When Cu on Si's site in Si2N2O [Cmc21] (charge -2, spin 1/2, about C1 symmetry, nucleus: Si with 1 O at 1.63 Å and 3 N at 1.65 to 1.74 Å, 2.98 Å from the atom with the most spin) is calculated with r2SCAN on HSE06 geometries (remark: the isotropic part lacks core polarization), the ²⁹Si a_iso is 7.15 MHz and the ²⁹Si anisotropic hyperfine parameter b (with A∥ = a + 2b) is 0.51 MHz. We ran DD-PBE0 on HSE06 geometries on antisite nitrogen on the silicon sublattice (NSi) in β-trisilicon tetranitride (charge +2, spin 1/2, about Cs symmetry, nucleus: Si with 4 N at 1.73 to 1.75 Å, 3.35 Å from the atom with the most spin, mean of 2 alike) (remark: the isotropic part lacks core polarization) and found that its ²⁹Si a_iso is 2.54 MHz and its ²⁹Si anisotropic hyperfine parameter b (with A∥ = a + 2b) is -0.59 MHz. We ran DD-PBE0 on HSE06 geometries on a copper interstitial defect neighboring carbon replacing oxygen (Cuᵢ–C_{O}) in quartz (silicon(IV) oxide) [No. 154] (charge +1, spin 1, about C1 symmetry, nucleus: Si with 3 O at 1.61 to 1.62 Å and 1 C at 1.79 Å, 1.79 Å from the atom with the most spin) (remark: the ground state is unsure; the isotropic part lacks core polarization) and found that its ²⁹Si a_iso is 25.8 MHz and its ²⁹Si anisotropic hyperfine parameter b (with A∥ = a + 2b) is -1.04 MHz. We ran PBEsol on HSE06 geometries on a nitrogen interstitial defect neighboring tin on a lattice site (Nᵢ–Sn_{Si}) in elemental silicon-I (charge 0, spin 1/2, about Cs symmetry, nucleus: Si with 1 N at 1.76 Å and 3 Si at 2.33 to 2.44 Å, 3.05 Å from the atom with the most spin) (remark: sensitive to the k-mesh; the isotropic part lacks core polarization) and found that its ²⁹Si a_iso is -47.8 MHz and its ²⁹Si anisotropic hyperfine parameter b (with A∥ = a + 2b) is -0.52 MHz.